First-principles data

## TaWMo4Al2 (space group R-3m), Zr_{Ta}, 1 out of 4
DFT (PBEsol) results
substitutional energy: 0.45 eV

## Sr4Ti4O11 (space group Pmm2), P_{O} (site 1 of 5), 1 out of 22
SevenNet-l3i5 (machine-learned potential) results
substitutional energy: 4.13 eV

## ScBi2InO6 (space group R3), Pb_{Bi} (site 2 of 2), 1 out of 8
PET-OMat-S (machine-learned potential) results
substitutional energy: 0.58 eV

## tetragonal cesium superoxide (space group I4/mmm), Rb_{Cs}, 1 out of 8
DFT (r2SCAN) results
substitutional energy: 0.07 eV

## ScAu2Zn (space group Fm-3m), Ta substituting for Sc, 1 in 8
DFT (PBEsol) results
substitutional energy: 2.23 eV

## InN (space group F-43m), Ru substituting for In, 1 in 16
hybrid DFT (HSE06) results
remark: doubtful: it includes the strain energy of another functional's geometry
substitutional energy: 2.42 eV

## SrBi2O4 (space group C2/m), Ca_{Sr}, 1 out of 4
r2SCAN+D3(BJ)-ATM results
substitutional energy: 0.09 eV

## ScGeSb3Te7 (space group P3m1), Br_{Te} (site 6 of 7), 1 out of 28
PET-MAD-S 1.6 (machine-learned potential) results
remark: doubtful: it includes the strain energy of another functional's geometry
substitutional energy: -0.49 eV

## Sr2Pt3AgGe4 (space group C222), Al_{Ge} (site 3 of 3), 1 out of 12
MACE-MPA-0 (machine-learned potential) results
substitutional energy: -0.28 eV

## AlAsO4 (space group Cmmm), N substituting for O (next to 2 Al and 1 As), 1 in 32
r2SCAN+rVV10 results
substitutional energy: 4.82 eV

## AlB2-type magnesium diboride (space group P6/mmm), Ru_{Mg}, 1 out of 18
vdW-DF3-opt1 results
remark: doubtful: it includes the strain energy of another functional's geometry
substitutional energy: -0.43 eV

## In3GaSe4 (space group P3m1), Pb_{Ga}, 1 out of 4
rev-vdW-DF2 results
substitutional energy: 1.06 eV

## Pd2AuSnSb (space group P3m1), Al substituting for Sn, 1 in 6
hybrid DFT (HSE06) results
substitutional energy: -0.87 eV

## IrIn3 (space group P42/mnm), Ag_{In} (8-fold site), 1 out of 24
DFT (PBEsol) results
substitutional energy: 0.12 eV

## monoclinic Lu2O3 (space group C2/m), S substituting for O (site 2 of 5), 1 in 18
r2SCAN+D3(BJ) results
remark: doubtful: it includes the strain energy of another functional's geometry
substitutional energy: 4.12 eV

## TiAl2 (space group Cmmm), Ru substituting for Ti, 1 in 12
DFT (r2SCAN) results
substitutional energy: 0.41 eV

## gadolinium pyrogermanate (space group C2/m), N_{O} (site 3 of 3), 1 out of 21
DFT (PBEsol) results
substitutional energy: 5.05 eV

## CrIrGa2 (space group Fm-3m), Al_{Ga}, 1 out of 16
DFT (PBEsol) results
substitutional energy: -0.55 eV

## CdHgTe2 (space group P3m1), Sb_{Hg}, 1 out of 9
DFT (PBEsol) results
remark: doubtful
substitutional energy: 1.50 eV

## AlB2-type HfB2 (space group P6/mmm), Cu substituting for Hf, 1 in 8
PET-OMat-S (machine-learned potential) results
substitutional energy: 4.64 eV

## Rh2Al5 (space group P63/mmc), Sn_{Al} (next to 8 Al and 4 Rh), 1 out of 20
DFT (PBEsol) results
substitutional energy: 1.23 eV

## SrCd2As2 (space group P-3m1), Li substituting for Cd, 1 in 12
PET-OMAD-S (machine-learned potential) results
substitutional energy: -0.58 eV

## cubic BaMoO3, Sn_{Mo}, 1 out of 8
hybrid DFT (HSE06) results
remark: doubtful
substitutional energy: 1.34 eV

## kyanite (Al2SiO5), Bi incorporated on the Al sublattice (site 4 of 4), 1/8 substitution
r2SCAN+rVV10 results
remark: doubtful: the cell isn't fully relaxed
substitutional energy: 7.92 eV